DFT results

According to r²SCAN+rVV10, SiH2(NHtBu)2 adsorbed on Si(100)-(2×1), with one Cl on each dimer atom (molecularly adsorbed at 0.42 per nm²) has a minimum nonbonded H(ads)···Cl(surf) distance of 2.64 Å.
According to r²SCAN+rVV10, HCl/Ge(100)-(2×1)-Cl (one Cl bonded to each dimer atom) (molecularly adsorbed at 0.78 per nm²) has a minimum nonbonded H(ads)···Cl(surf) distance of 2.80 Å and a largest Cl-H bond length change upon adsorption of 0.004 Å.